{"formula": "Ni2SnO5", "sg": "P2/m, no. 10", "xc": "r2SCAN+U+rVV10", "enthalpy of formation [eV atom⁻¹]": -1.3}
{"formula": "Mn4Co4BeAl5", "sg": "Cmmm, no. 65", "xc": "r2SCAN", "enthalpy of formation [eV atom⁻¹]": -0.3}
{"formula": "Ni2MnGeO6", "sg": "P-1, no. 2", "xc": "r2SCAN+U", "enthalpy of formation [eV atom⁻¹]": -1.6}
{"formula": "Ag2Bi4Se7", "sg": "R-3m", "xc": "r2SCAN+rVV10", "enthalpy of formation [eV atom⁻¹]": -0.3}
{"formula": "Mg2Al4ZrSiN8", "sg": "Pm, no. 6", "xc": "r2SCAN", "enthalpy of formation [eV atom⁻¹]": -1.5}
{"formula": "SbBSeS3", "sg": "P21/c", "xc": "r2SCAN+rVV10", "enthalpy of formation [eV atom⁻¹]": -0.3}
{"formula": "ZrTi2Si", "sg": "P4_2/n, no. 86", "xc": "r2SCAN", "enthalpy of formation [eV atom⁻¹]": -0.5}
{"formula": "Ca3Ti3Cu4", "sg": "Pmmn, no. 59", "xc": "r2SCAN", "enthalpy of formation [eV atom⁻¹]": 0.0}
{"formula": "ScGaN2", "sg": "Pnma, no. 62", "xc": "r2SCAN", "enthalpy of formation [eV atom⁻¹]": -1.1}
{"formula": "Cu3Mo2O9", "sg": "P-1, no. 2", "xc": "r2SCAN+U", "enthalpy of formation [eV atom⁻¹]": -1.4}
{"formula": "Hf2TiN4", "sg": "P2_1/c, no. 14", "xc": "r2SCAN", "enthalpy of formation [eV atom⁻¹]": -1.8}
{"formula": "Pt3InAs5", "sg": "Pca2_1, no. 29", "xc": "r2SCAN+rVV10", "enthalpy of formation [eV atom⁻¹]": -0.5}
{"formula": "SrCuScF6", "sg": "P-1, no. 2", "xc": "r2SCAN", "enthalpy of formation [eV atom⁻¹]": -3.5}
{"formula": "HfTiMnC", "sg": "I4mm, no. 107", "xc": "r2SCAN", "enthalpy of formation [eV atom⁻¹]": -0.5}
{"formula": "Mn2Co2Si", "sg": "R-3m, no. 166", "xc": "r2SCAN", "enthalpy of formation [eV atom⁻¹]": -0.3}
{"formula": "Mg4SnO5", "sg": "I4", "xc": "r2SCAN+rVV10", "enthalpy of formation [eV atom⁻¹]": -2.5}
{"formula": "AuNbSe4", "sg": "C2/m", "xc": "r2SCAN+rVV10", "enthalpy of formation [eV atom⁻¹]": -0.5}
{"formula": "Ag2HfVO5", "sg": "P4/nmm, no. 129", "xc": "r2SCAN+U", "enthalpy of formation [eV atom⁻¹]": -2.1}
{"formula": "Zn2GeO3", "sg": "Fm-3c, no. 226", "xc": "r2SCAN", "enthalpy of formation [eV atom⁻¹]": -1.4}
{"formula": "MgRu2O5", "sg": "Cmcm", "xc": "r2SCAN", "enthalpy of formation [eV atom⁻¹]": -1.5}
{"formula": "Si3As5", "sg": "R-3m, no. 166", "case": "no spin", "xc": "r2SCAN+rVV10", "enthalpy of formation [eV atom⁻¹]": -0.1}
{"formula": "RhNb3O10", "sg": "Pm, no. 6", "xc": "r2SCAN", "enthalpy of formation [eV atom⁻¹]": -2.3}
{"formula": "ZnNi3O4", "sg": "I4/mmm", "xc": "r2SCAN+U", "enthalpy of formation [eV atom⁻¹]": -1.3}
{"formula": "K2Ba4Hf4RuOsO18", "sg": "P2/m, no. 10", "xc": "r2SCAN", "enthalpy of formation [eV atom⁻¹]": -2.9}